Compound & Symmetry & System & Theory & Remark & Result \\
\hline
InPd$_{14}$Mg & #123 & $\mathrm{B_{i}}^{0}$, 32-atom cell, μ$_i$ = μ$_i$(pure element) & PET-OMat-S (machine-learned potential) & - & E$_f$ -0.6 eV \\
LuY$_7$AsP$_3$Te$_4$ & #12 & distant dopant pair & HSE12 & - & DOS within ~0.4 eV of E$_F$ 0.287 states/eV per atom \\
Cu$_5$HfSc$_4$(101) surface & #123 & 9.4 Å thick film & HSE06 & - & theoretical energy gap 0.0 eV \\
GaCoMn(110) surface & #107 & 4.2 Å thick film & HSE06 & doubtful: it includes the strain energy of another functional's geometry & specific surface energy 1.3 J/m2 \\
GaInSc$_2$O$_6$ & #148 & - & PBEsol & - & volume per atom 12 Å³/atom \\
CaZn & Pm-3m & (101) surface, 10.2 Å film & r²SCAN & - & vacuum work function 3.1 eV \\
In$_4$La$_5$Sr(110) surface & #123 & 5.5 Å thick film & r²SCAN & - & theoretical energy gap 0.0 eV \\
B$_2$CS & #122 & - & r²SCAN & - & volume per atom 9 Å³/atom \\